Cs2FeCrCl6 (space group C2/m)
functional: r²SCAN+U
net magnetic moment: 0.00 μB/atom

Rb2MnCr2Te5 (space group P3m1)
functional: r²SCAN+rVV10
remark: the magnetic order is undecided
net magnetic moment: 1.10 μB/atom